DFT results

With a constant relaxation time in r2SCAN with spin-orbit coupling, we obtain for HfTeS (space group No. 10) (temperature: 600, doping: 20) a CRTA Seebeck coefficient α at an n-type carrier density of 10²⁰ cm⁻³ and 600 K of -38 μV/K and a Seebeck coefficient at 600 K and a hole concentration of 10²⁰ cm⁻³ in the constant relaxation time approximation of 13 μV/K.